1. CuZr in Pm-3m, +1.5% biaxial strain in the (111) plane: EAM (force field) (remark: without LO-TO splitting) highest zone-center phonon frequency 194 cm⁻¹
2. ScIrPd in Imma: MACE-MPA-0 (machine-learned potential) (remark: without LO-TO splitting) highest zone-center phonon frequency 247 cm⁻¹